Compound  Space group  Case  Method  Lowest zone-centre optic mode frequency (negative when imaginary) [cm^-1]
MgZrAuZn  F-43m  on the lattice of MgZrAuAg  r2SCAN  90.43
SbTe5  P2/m, No. 10  +1% isotropic strain within the (001) plane  HSE06  -67.87
Sn5S3Se2  R-3m, No. 166  using the Pb5S3Se2 cell parameters  r2SCAN  -106.4
NbMo3  Immm, No. 71  under 8 GPa pressure  PET-OMAD-S (machine-learned potential)  182.8
BaMgAsBr  P4/nmm, No. 129  -2% isotropic strain within the (110) plane  PET-OMAD-S (machine-learned potential)  48.55
Sr2HfAlO6  Fm-3m, No. 225  -  MACE-MPA-0 (machine-learned potential)  52.38
Al3B2As5  Imm2, No. 44  -  PET-MAD-S 1.6+D3(BJ) (machine-learned potential)  85.27
calcium stannate (CaSnO3)  C2/m, No. 12  -  r2SCAN+rVV10  67.63